Simulation summary

| Formula | Symmetry | System | Theory | Remark | Result |
|---|---|---|---|---|---|
| ZrTaSe2Te2 | P-3m1 | - | HSE06+D3(BJ) | - | K$_0$ 48 GPa |
| Pb$_3$Hg$_5$S$_8$ (lead mercury sulfide) | P3m1, No. 156 | - | DFT-r2SCAN | - | volume 29.3 Å³ per atom |
| GeBiSbSe4 | - | sheet | GLLB-SC | - | effective mass of electrons 0.14 m_e |
| Ag-Cu-Pt compound Ag$_3$Cu$_3$Pt | Cmcm, No. 63 | biaxial ε$_∥$ = +1%, (100) plane | LDA (VWN) | - | density of states N(E) averaged over approximately E$_F$ ± 0.4 eV 0.310 states/eV per atom |
| HfNb3Mo3Al | R3 | - | MACE-MPA-0 (machine-learned potential) | - | minimum optical phonon frequency ω$_{min}$ at the Γ point (imaginary modes negative) 85.82 1/cm |
| Mn$_2$IrCo$_2$PdGa$_2$ | Fmm2, No. 42 | - | DFT-PBEsol | - | E$_{form}$ -0.25 eV/atom |
| Ca$_2$MgSO$_6$ | Fm$\bar{3}$m, No. 225 | - | DFT-PBEsol | - | K$_0$ 161 GPa |
| Sr5N2SeS | Cm | - | DFT-PBEsol | - | volume 25.2 Å³ per atom |
| La$_8$Al$_2$Sb$_2$SeS$_3$ | C2/m, No. 12 | - | DFT-HSE06 | - | theoretical E$_g$ 0.00 eV |
| Mg$_2$Zn$_3$S$_2$O$_3$ | P1, No. 1 | - | DFT-HSE06 | doubtful | reciprocal of the direction-averaged inverse hole effective mass 0.925 m_e |
| Mn$_2$CuGe (manganese copper germanide) | P4/mmm, No. 123 | up-down-up-down spin configuration | DFT-PBEsol | - | maximum local spin moment 2.565 Bohr magnetons; energy relative to the solution from a ferromagnetic initial guess 133.9 meV per Mn atom; density of states N(E) averaged over approximately E$_F$ ± 0.4 eV 0.930 states/eV per atom |
| Ag-Au-Cu-In compound AgAuCu$_2$In$_8$ | I4/mmm, No. 139 | - | DFT-r2SCAN | - | density of states N(E) averaged over approximately E$_F$ ± 0.4 eV 0.337 states/eV per atom |
| Mn-Rh-Al compound MnRh$_2$Al$_4$ | R$\bar{3}$m, No. 166 | - | DFT (LDA) | - | magnetization M 0.42 μB/atom |
| C$_8$H$_6$Se$_2$ | P2$_1$/c, No. 14 | at p = 1.5 GPa | HSE06+D3(BJ) | without LO-TO splitting | top zone-centre optical mode 3276 1/cm |
| Hf-Zr-Rh compound Hf$_4$ZrRh | P4/mmm, No. 123 | -1% uniaxial strain parallel to [001] | MS2 | - | density of states N(E) averaged over approximately E$_F$ ± 0.2 eV 1.020 states/eV per atom |
| MgWSe$_4$ (magnesium tungsten selenide) | P2/c, No. 13 | - | MN15-L | - | density of states N(E) averaged over approximately E$_F$ ± 0.4 eV 0.208 states/eV per atom |
| Pd-Ga-Bi compound Pd$_8$Ga$_2$Bi | C2/m, No. 12 | - | DFT-r2SCAN | - | theoretical E$_g$ 0.00 eV |
| AgAuCdSiS$_4$ | I$\bar{4}$, No. 82 | - | BLYP | - | theoretical lowest direct bandgap 0.555 eV |
| Pb2Hg2S3Se | R3m | - | DFT-r2SCAN | doubtful: the gap is so narrow that the bands may be crossed or inverted | theoretical lowest direct bandgap 0.306 eV |
| Co2HfSi2 | I4/mmm | - | DFT-r2SCAN | - | E$_{form}$ -0.71 eV/atom |
| Cr$_2$TaZrC$_4$ (chromium tantalum zirconium carbide) | P2/m, No. 10 | - | DFT-r2SCAN | not the ground state | theoretical E$_g$ 0.00 eV |
| MgAl2Se4 | Ima2 | Ima2 order | B1WC | doubtful: it includes the strain energy of another functional's geometry | energy relative to the ordered P$\bar{4}$2m structure 30.02 meV atom⁻¹ |
| cubic double perovskite Sr$_2$AlNbO$_6$ | - | ε = +3.6% along [111], all other strain components zero | DFT-r2SCAN | - | strain energy per atom 15.96 meV atom⁻¹; stress along the uniaxial loading direction (positive for tension) 11.65 GPa |
| Cu-Ag-Sn compound Cu$_2$Ag$_3$Sn | Cmmm, No. 65 | - | DFT-PBEsol | - | volume 15.9 Å³ per atom |